compound & system & method & remark & result \\
\hline
amorphous Al2O3 with fluorine, reconstructed & one impact of a neutral 25 eV H atom, 0° incidence (along the normal), aimed 0.1 Å from the top Al atom, passing an F 1.3 Å above the top at 0.84 Å and an Al at the top at 0.10 Å, slab temperature 0 K, depths from the uppermost host atom, positive into the slab & r2SCAN molecular dynamics & one trajectory, not a mean; a learned potential made the glass & kinetic energy (KE) of the bombarding particle after 0.1 fs 25.01 eV; kinetic energy (KE) of the bombarding particle after 1 fs 24.99 eV; kinetic energy (KE) of the bombarding particle after 2 fs 24.76 eV; kinetic energy (KE) of the bombarding particle after 2.9 fs 23.90 eV; kinetic energy (KE) of the bombarding particle after 3.8 fs 21.84 eV; kinetic energy (KE) of the bombarding particle after 4.9 fs 12.57 eV \\
Si(100)-(2×1) with Br-saturated dimers (1 Br on each dimer Si) & one impact of a neutral 25 eV F atom, normal incidence, impact parameter 0.93 Å to Br (2.1 Å above the top) and 0.70 Å to Si (at the top), slab at 0 K, depths below the host's highest atom, negative above it & r2SCAN molecular dynamics & one trajectory, not a mean & kinetic energy (KE) of the bombarding particle after 561.2 fs 0.35 eV \\
β-Si3N4(0001) with 6.0 NH2 and 6.0 NH per nm² after 4.0 NH2 per nm² were exchanged for F & one impact of a neutral 25 eV Ar atom, perpendicular impact on a slab at 0 K, lateral offsets of 1.43 Å from F lying 0.2 Å below the uppermost host atom and 1.64 Å from H lying 0.8 Å below it, depth negative above that atom & r2SCAN molecular dynamics & one trajectory, not a mean & kinetic energy (KE) of the bombarding particle after 1.2 fs 25.03 eV; kinetic energy (KE) of the bombarding particle after 7.1 fs 24.90 eV; kinetic energy (KE) of the bombarding particle after 13 fs 23.86 eV; kinetic energy (KE) of the bombarding particle after 19 fs 20.00 eV; kinetic energy (KE) of the bombarding particle after 26.9 fs 11.75 eV; kinetic energy (KE) of the bombarding particle after 31.4 fs 6.11 eV \\
bare α-quartz SiO2(0001), closed by siloxane bridges & one impact of a neutral 25 eV H atom, incident along the normal, aimed at a point 0.1 Å from the highest Si atom, on a line that passes 1.57 Å from O at the top and 1.51 Å from O 0.1 Å below the top, slab at 0 K, depths below the host's highest atom, negative above it & r2SCAN molecular dynamics & the pseudopotentials make the closest collision's repulsion too low; one trajectory, not a mean & kinetic energy (KE) of the bombarding particle after 0.1 fs 25.02 eV; kinetic energy (KE) of the bombarding particle after 1 fs 24.89 eV; kinetic energy (KE) of the bombarding particle after 2 fs 24.24 eV; kinetic energy (KE) of the bombarding particle after 2.9 fs 20.73 eV; kinetic energy (KE) of the bombarding particle after 4.1 fs 0.56 eV; kinetic energy (KE) of the bombarding particle after 4.6 fs 9.97 eV \\
bare monoclinic HfO2(-111) & one impact of a neutral 50 eV Kr atom, incident along the normal, on a line that passes 0.80 Å from O 1.2 Å below the top and 1.59 Å from Hf 1.2 Å below the top, slab at 0 K, depths below the host's highest atom, negative above it & r2SCAN molecular dynamics & one trajectory, not a mean & kinetic energy (KE) of the bombarding particle after 35.7 fs 19.45 eV; kinetic energy (KE) of the bombarding particle after 42.8 fs 15.56 eV; kinetic energy (KE) of the bombarding particle after 141.3 fs 0.22 eV; kinetic energy (KE) of the bombarding particle after 263.6 fs 0.90 eV; kinetic energy (KE) of the bombarding particle after 372.1 fs 1.75 eV; kinetic energy (KE) of the bombarding particle after 492.1 fs 2.13 eV \\
1L-MoS2 & one impact of a neutral 5 eV O atom, incident along the normal, aimed at a point 0.1 Å from the highest Mo atom, on a line that passes 1.77 Å from S at the top and 1.80 Å from S at the top, slab at 0 K, at the moment of the greatest force on the projectile & r2SCAN molecular dynamics & the total energy wasn't well conserved; one trajectory, not a mean & projectile's kinetic energy 0.26 eV \\